DFT results

ordered Mg0.75Hg0.25Se in P-43m
functional: vdW-DF-C09
remark: doubtful: it includes the strain energy of another functional's geometry
ΔH_mix relative to MgSe (F-43m) and HgSe (F-43m): 3.343 meV per atom

ordered Mg0.25Hg0.75Se in P-43m
functional: LDA
remark: doubtful: it includes the strain energy of another functional's geometry
ΔH_mix relative to MgSe (F-43m) and HgSe (F-43m): 13.00 meV per atom